DFT results

We ran r²SCAN+U on Mg2MnHfO6 (R3) and found that its square root of the per-axis mean-square displacement (MSD) of Mg at 298 K is 0.070 Å, its square root of the per-axis mean-square displacement (MSD) of Mn at 298 K is 0.051 Å, its square root of the per-axis mean-square displacement (MSD) of Hf at 298 K is 0.055 Å and its square root of the per-axis mean-square displacement (MSD) of O at 298 K is 0.068 Å.
When Hg2Zn2OF6 (Fd-3m) is calculated with DFT-r2SCAN, the square root of the per-axis mean-square displacement (MSD) of Hg at 298 K is 0.096 Å, the square root of the per-axis mean-square displacement (MSD) of Zn at 298 K is 0.085 Å, the square root of the per-axis mean-square displacement (MSD) of O at 298 K is 0.102 Å and the square root of the per-axis mean-square displacement (MSD) of F at 298 K is 0.115 Å.
We ran r²SCAN+U on Mn2In2O7 (Fd-3m) and found that its square root of the per-axis mean-square displacement (MSD) of Mn at 298 K is 0.053 Å, its square root of the per-axis mean-square displacement (MSD) of In at 298 K is 0.076 Å and its square root of the per-axis mean-square displacement (MSD) of O at 298 K is 0.075 Å.
We ran DFT-r2SCAN on V9S8 (P1) and found that its square root of the per-axis mean-square displacement (MSD) of V at 298 K is 0.073 Å and its square root of the per-axis mean-square displacement (MSD) of S at 298 K is 0.077 Å.
We ran DFT-r2SCAN on scheelite-type SrZnF4 and found that its square root of the per-axis mean-square displacement (MSD) of Sr at 298 K is 0.099 Å, its square root of the per-axis mean-square displacement (MSD) of Zn at 298 K is 0.113 Å and its square root of the per-axis mean-square displacement (MSD) of F at 298 K is 0.139 Å.
We ran r²SCAN+U on Sr2Mn3(HPO4)2(PO4)2 (P21/c) and found that its square root of the per-axis mean-square displacement (MSD) of Sr at 298 K is 0.100 Å, its square root of the per-axis mean-square displacement (MSD) of Mn at 298 K is 0.091 Å, its square root of the per-axis mean-square displacement (MSD) of H at 298 K is 0.143 Å, its square root of the per-axis mean-square displacement (MSD) of P at 298 K is 0.078 Å and its square root of the per-axis mean-square displacement (MSD) of O at 298 K is 0.108 Å.
We ran DFT-r2SCAN on Ca5Al2P6 (Pbam) and found that its square root of the per-axis mean-square displacement (MSD) of Ca at 298 K is 0.093 Å, its square root of the per-axis mean-square displacement (MSD) of Al at 298 K is 0.086 Å and its square root of the per-axis mean-square displacement (MSD) of P at 298 K is 0.085 Å.
When RbTi2(PO4)3 (R-3c) is calculated with DFT-r2SCAN, the square root of the per-axis mean-square displacement (MSD) of Rb at 298 K is 0.154 Å, the square root of the per-axis mean-square displacement (MSD) of Ti at 298 K is 0.065 Å, the square root of the per-axis mean-square displacement (MSD) of P at 298 K is 0.066 Å and the square root of the per-axis mean-square displacement (MSD) of O at 298 K is 0.102 Å.
When Cu2ScO4 (C2/c) is calculated with DFT-r2SCAN, the square root of the per-axis mean-square displacement (MSD) of Cu at 298 K is 0.064 Å, the square root of the per-axis mean-square displacement (MSD) of Sc at 298 K is 0.067 Å and the square root of the per-axis mean-square displacement (MSD) of O at 298 K is 0.073 Å.
We ran DFT-r2SCAN on C1b MnPtSb and found that its square root of the per-axis mean-square displacement (MSD) of Mn at 298 K is 0.089 Å, its square root of the per-axis mean-square displacement (MSD) of Pt at 298 K is 0.084 Å and its square root of the per-axis mean-square displacement (MSD) of Sb at 298 K is 0.079 Å.
We ran DFT-r2SCAN on Ba3ZnNb2O9 (P-3m1) and found that its square root of the per-axis mean-square displacement (MSD) of Ba at 298 K is 0.079 Å, its square root of the per-axis mean-square displacement (MSD) of Zn at 298 K is 0.080 Å, its square root of the per-axis mean-square displacement (MSD) of Nb at 298 K is 0.058 Å and its square root of the per-axis mean-square displacement (MSD) of O at 298 K is 0.086 Å.
When Zr6Pt7Al16 (Fm-3m) is calculated with DFT-r2SCAN, the square root of the per-axis mean-square displacement (MSD) of Zr at 298 K is 0.073 Å, the square root of the per-axis mean-square displacement (MSD) of Pt at 298 K is 0.067 Å and the square root of the per-axis mean-square displacement (MSD) of Al at 298 K is 0.072 Å.
When LiCa3OsO6 (R-3c) is calculated with DFT-r2SCAN, the square root of the per-axis mean-square displacement (MSD) of Li at 298 K is 0.146 Å, the square root of the per-axis mean-square displacement (MSD) of Ca at 298 K is 0.078 Å, the square root of the per-axis mean-square displacement (MSD) of Os at 298 K is 0.057 Å and the square root of the per-axis mean-square displacement (MSD) of O at 298 K is 0.092 Å.
We ran DFT-r2SCAN on Mo9Se11 (P63/m) and found that its square root of the per-axis mean-square displacement (MSD) of Mo at 298 K is 0.089 Å and its square root of the per-axis mean-square displacement (MSD) of Se at 298 K is 0.103 Å.
We ran DFT-r2SCAN on La6O8Se (R-3) and found that its square root of the per-axis mean-square displacement (MSD) of La at 298 K is 0.085 Å, its square root of the per-axis mean-square displacement (MSD) of O at 298 K is 0.113 Å and its square root of the per-axis mean-square displacement (MSD) of Se at 298 K is 0.078 Å.
We ran r²SCAN+rVV10 on Cs3Re3S4I4 (Fm-3m) and found that its square root of the per-axis mean-square displacement (MSD) of Cs at 298 K is 0.183 Å, its square root of the per-axis mean-square displacement (MSD) of Re at 298 K is 0.112 Å, its square root of the per-axis mean-square displacement (MSD) of S at 298 K is 0.130 Å and its square root of the per-axis mean-square displacement (MSD) of I at 298 K is 0.168 Å.
When Ba2Ni(OH)6 (P21/c) is calculated with r²SCAN+U, the square root of the per-axis mean-square displacement (MSD) of Ba at 298 K is 0.108 Å, the square root of the per-axis mean-square displacement (MSD) of Ni at 298 K is 0.099 Å, the square root of the per-axis mean-square displacement (MSD) of O at 298 K is 0.120 Å and the square root of the per-axis mean-square displacement (MSD) of H at 298 K is 0.179 Å.
When CdIn2GeAs4 (I-42m) is calculated with r²SCAN+rVV10, the square root of the per-axis mean-square displacement (MSD) of Cd at 298 K is 0.128 Å, the square root of the per-axis mean-square displacement (MSD) of In at 298 K is 0.111 Å, the square root of the per-axis mean-square displacement (MSD) of Ge at 298 K is 0.095 Å and the square root of the per-axis mean-square displacement (MSD) of As at 298 K is 0.102 Å.
When ScMnGe (P-62m) is calculated with DFT-r2SCAN, the square root of the per-axis mean-square displacement (MSD) of Sc at 298 K is 0.078 Å, the square root of the per-axis mean-square displacement (MSD) of Mn at 298 K is 0.081 Å and the square root of the per-axis mean-square displacement (MSD) of Ge at 298 K is 0.077 Å.
When KBH4 (P42/nmc) is calculated with DFT-r2SCAN, the square root of the per-axis mean-square displacement (MSD) of K at 298 K is 0.155 Å, the square root of the per-axis mean-square displacement (MSD) of B at 298 K is 0.152 Å and the square root of the per-axis mean-square displacement (MSD) of H at 298 K is 0.215 Å.
We ran DFT-r2SCAN on RhSbS3 (Pnma) and found that its square root of the per-axis mean-square displacement (MSD) of Rh at 298 K is 0.070 Å, its square root of the per-axis mean-square displacement (MSD) of Sb at 298 K is 0.107 Å and its square root of the per-axis mean-square displacement (MSD) of S at 298 K is 0.085 Å.
We ran DFT-r2SCAN on NiIr7 (Fm-3m) and found that its square root of the per-axis mean-square displacement (MSD) of Ni at 298 K is 0.065 Å and its square root of the per-axis mean-square displacement (MSD) of Ir at 298 K is 0.050 Å.
We ran r²SCAN+rVV10 on HgCd3S4 (P-43m) and found that its square root of the per-axis mean-square displacement (MSD) of Hg at 298 K is 0.178 Å, its square root of the per-axis mean-square displacement (MSD) of Cd at 298 K is 0.148 Å and its square root of the per-axis mean-square displacement (MSD) of S at 298 K is 0.134 Å.
We ran DFT-r2SCAN on MgCdSi2As4 (I-4) and found that its square root of the per-axis mean-square displacement (MSD) of Mg at 298 K is 0.115 Å, its square root of the per-axis mean-square displacement (MSD) of Cd at 298 K is 0.120 Å, its square root of the per-axis mean-square displacement (MSD) of Si at 298 K is 0.089 Å and its square root of the per-axis mean-square displacement (MSD) of As at 298 K is 0.094 Å.
When Sc2GeO5 (C2/c) is calculated with DFT-r2SCAN, the square root of the per-axis mean-square displacement (MSD) of Sc at 298 K is 0.065 Å, the square root of the per-axis mean-square displacement (MSD) of Ge at 298 K is 0.062 Å and the square root of the per-axis mean-square displacement (MSD) of O at 298 K is 0.081 Å.
When HoMn6Sn6 (P6/mmm) is calculated with DFT-r2SCAN, the square root of the per-axis mean-square displacement (MSD) of Ho at 298 K is 0.093 Å, the square root of the per-axis mean-square displacement (MSD) of Mn at 298 K is 0.085 Å and the square root of the per-axis mean-square displacement (MSD) of Sn at 298 K is 0.087 Å.
When BiCoIrO6 (P42nm) is calculated with r²SCAN+U, the square root of the per-axis mean-square displacement (MSD) of Bi at 298 K is 0.061 Å, the square root of the per-axis mean-square displacement (MSD) of Co at 298 K is 0.067 Å, the square root of the per-axis mean-square displacement (MSD) of Ir at 298 K is 0.052 Å and the square root of the per-axis mean-square displacement (MSD) of O at 298 K is 0.082 Å.
We ran DFT-r2SCAN on KRuO4 (I41/a) and found that its square root of the per-axis mean-square displacement (MSD) of K at 298 K is 0.144 Å, its square root of the per-axis mean-square displacement (MSD) of Ru at 298 K is 0.126 Å and its square root of the per-axis mean-square displacement (MSD) of O at 298 K is 0.163 Å.
When TlLuTe2 (R-3m) is calculated with r²SCAN+rVV10, the square root of the per-axis mean-square displacement (MSD) of Tl at 298 K is 0.151 Å, the square root of the per-axis mean-square displacement (MSD) of Lu at 298 K is 0.101 Å and the square root of the per-axis mean-square displacement (MSD) of Te at 298 K is 0.101 Å.
When GdRh3C (Pm-3m) is calculated with DFT-r2SCAN, the square root of the per-axis mean-square displacement (MSD) of Gd at 298 K is 0.072 Å, the square root of the per-axis mean-square displacement (MSD) of Rh at 298 K is 0.076 Å and the square root of the per-axis mean-square displacement (MSD) of C at 298 K is 0.079 Å.
When LaB2O4Cl (P-1) is calculated with DFT-r2SCAN, the square root of the per-axis mean-square displacement (MSD) of La at 298 K is 0.078 Å, the square root of the per-axis mean-square displacement (MSD) of B at 298 K is 0.083 Å, the square root of the per-axis mean-square displacement (MSD) of O at 298 K is 0.097 Å and the square root of the per-axis mean-square displacement (MSD) of Cl at 298 K is 0.119 Å.
When BeO (P63/m) is calculated with DFT-r2SCAN, the square root of the per-axis mean-square displacement (MSD) of Be at 298 K is 0.069 Å and the square root of the per-axis mean-square displacement (MSD) of O at 298 K is 0.062 Å.